Q: What does PBEsol give for Cu1 Mo1 Ru1 [I4mm] (remark: without LO-TO splitting)?
A: The top zone-centre optical mode is 243 cm^-1.

Q: What does rMS-RPBEl give for Cs3 F1 O4 Te1 [P-43m]?
A: The average volume per atom is 29.6 Å3/atom.

Q: What does r2SCAN give for Al1 Ga2 In1 P4 [R3m]?
A: The lowest zone-center optical phonon frequency (negative if imaginary) is 54.44 cm^-1, the one-third of the trace of the high-frequency dielectric tensor is 8.904 and the direction-averaged n(0) is 2.984.

Task: estimate the HISS result for CoAl3 [P4/mmm].
Answer: electronic DOS in a window of about ±0.2 eV centered on the Fermi energy 0.282 states/eV per atom, average vF 8.416 10⁵ m/s, single-crystal elastic constant C11 292.8 GPa, single-crystal elastic constant C12 54.60 GPa, single-crystal elastic constant C13 50.37 GPa and single-crystal elastic constant C33 180.1 GPa

Q: What does vdW-DF-cx give for Co1 Fe1 Nb1 Si1 [F-43m]?
A: The average volume per atom is 12.4 Å3/atom.

Task: estimate the PBEsol+SOC result for Co4 Lu1 Yb1 [I-4m2] (remark: 4f moments left out).
Answer: magnetic moment 0.72 μ_B/atom

Q: What does HSE06 give for VPd2Ni [P4/mmm]?
A: The electronic DOS in a window of about ±0.2 eV centered on the Fermi energy is 0.771 states/eV per atom, the average vF is 4.688 10⁵ m/s, the polycrystalline shear modulus in the Voigt-Reuss-Hill approximation is 70.76 GPa, the VRH Young's modulus is 189.5 GPa, the single-crystal elastic constant C11 is 326.0 GPa and the single-crystal elastic constant C12 is 141.9 GPa.

Q: What does PET-MAD-S 1.6 (machine-learned potential) give for AgSeF6 [Fm-3m] (on the lattice of AgTeF6) (remark: without LO-TO splitting)?
A: The top zone-centre optical mode is 466 cm^-1.

Q: What does WC give for Mo1 P4 Ta2 Zr1 [Pmm2] (remark: doubtful: it includes the strain energy of another functional's geometry)?
A: The ΔHf is -0.99 eV atom⁻¹.

Q: What does HSE06 give for N2 Se1 Zr2 [P-3m1]?
A: The computed band-gap energy is 1.16 eV.

Task: estimate the RPA@r²SCAN result for C2 Hf3 P1 [P-3m1].
Answer: ΔHf -1.14 eV atom⁻¹

Task: estimate the vdW-DF3-opt1 result for NaCaLaF6 [P3] (-1% biaxial strain in the (0001) plane).
Answer: average volume per atom 13.0 Å3/atom

Task: estimate the GAM result for Ti6Nb2PdPt3 [I4mm].
Answer: ΔHf -0.41 eV atom⁻¹

Task: estimate the AM05 result for C1 Hf3 N3 Nb1 [Pmmm] (on the lattice of Hf3ZrCN3).
Answer: electronic DOS in a window of about ±0.2 eV centered on the Fermi energy 0.314 states/eV per atom

Q: What does HSE06 give for Al2 B1 Ga2 N5 [R3m]?
A: The computed direct band gap is 4.113 eV and the hole effective mass mh* harmonically averaged over directions is 0.644 m_e.

Task: estimate the PET-OMAD-S (machine-learned potential) result for Al2 B1 Ga2 Sb5 [R3m] (remark: without LO-TO splitting).
Answer: top zone-centre optical mode 530 cm^-1